First-principles data

* W4S3Se5 (P3m1), -1.2% biaxial strain in the (0001) plane: r²SCAN+D3(BJ) lowest q = 0 optical phonon frequency ν_opt (minus sign if imaginary) 16.39 cm⁻¹